crystal & system & theory & remark & principal ¹²⁵Te hyperfine value (smallest in size) [MHz] & principal ¹²⁵Te hyperfine value (middle in size) [MHz] & principal ¹²⁵Te hyperfine value (largest in size) [MHz] \\
\hline
elemental silicon-I & Al at a substitutional site next to Te at a substitutional site, charge 0, spin 1/2, about C3v symmetry, nucleus: Te with 3 Si at 2.62 Å and 1 Al at 2.69 Å, part of the defect, 2.62 Å from the atom with the most spin & HSE06 & the cell is far too small for this state; the isotropic part lacks core polarization; in a test radical the isotropic part was over 25% off the all-electron value & -2388 & -2388 & -2488 \\